DFT results

r2SCAN gives Al35IrN36 (#156) a maximum local magnetic moment of 0.78 μB, a saturation magnetic polarisation Js of 0.00 T and an energetic preference for ferromagnetism over the lowest-lying alternative ordering of -8 meV per magnetic atom.
r2SCANh gives LaNiB3O7 (#67) a maximum local magnetic moment of 1.68 μB, a saturation magnetic polarisation Js of 0.00 T and an energetic preference for ferromagnetism over the lowest-lying alternative ordering of -5 meV per magnetic atom.
r2SCAN gives LiMoN2 (P63/mmc) (remark: the magnetic order is undecided) a maximum local magnetic moment of 0.12 μB, a saturation magnetic polarisation Js of 0.09 T, an absolute value of the spin polarization at EF of 36 % and an energetic preference for ferromagnetism over the lowest-lying alternative ordering of 0.0 meV per magnetic atom.
r2SCAN gives Lu3C2Sb (#194) (remark: the magnetic order is undecided) a maximum local magnetic moment of 0.12 μB, a saturation magnetic polarisation Js of 0.04 T, an absolute value of the spin polarization at EF of 53 % and an energetic preference for ferromagnetism over the lowest-lying alternative ordering of 3 meV per magnetic atom.
r2SCAN+U gives NaMnVO4 (Pnma) a maximum local magnetic moment of 4.13 μB, a saturation magnetic polarisation Js of 0.00 T and an energetic preference for ferromagnetism over the lowest-lying alternative ordering of -5 meV per magnetic atom.
r2SCAN predicts that Mn2RuSi (#119) has a maximum local magnetic moment of 3.38 μB, a saturation magnetic polarisation Js of 0.00 T, an absolute value of the spin polarization at EF of 81 % and an energetic preference for ferromagnetism over the lowest-lying alternative ordering of -239 meV per magnetic atom.
r2SCAN+rVV10 gives Bi24VSb7Te48 (#1) (remark: the magnetic order is undecided) a maximum local magnetic moment of 2.06 μB, a saturation magnetic polarisation Js of 0.01 T and an energetic preference for ferromagnetism over the lowest-lying alternative ordering of 0.0 meV per magnetic atom.
r2SCAN gives V4S9Br4 (#129) a maximum local magnetic moment of 1.30 μB, a saturation magnetic polarisation Js of 0.00 T and an energetic preference for ferromagnetism over the lowest-lying alternative ordering of -53 meV per magnetic atom.
r2SCAN+rVV10 gives Ca3Hg (#62) (remark: the magnetic order is undecided) a maximum local magnetic moment of 0.11 μB, a saturation magnetic polarisation Js of 0.00 T and an absolute value of the spin polarization at EF of 54 %.
PBE0 predicts that AgSc7B24O48 (#5) (remark: the magnetic order is undecided) has a maximum local magnetic moment of 0.81 μB and a saturation magnetic polarisation Js of 0.03 T.
r2SCAN gives Ca11Fe2N10 (Cm) (remark: the magnetic order is undecided) a maximum local magnetic moment of 1.47 μB, a saturation magnetic polarisation Js of 0.00 T and an energetic preference for ferromagnetism over the lowest-lying alternative ordering of -1 meV per magnetic atom.
r2SCAN gives Ni4Pt4Ga (I4/mmm) a maximum local magnetic moment of 0.79 μB, a saturation magnetic polarisation Js of 0.36 T, an absolute value of the spin polarization at EF of 58 % and an energetic preference for ferromagnetism over the lowest-lying alternative ordering of 25 meV per magnetic atom.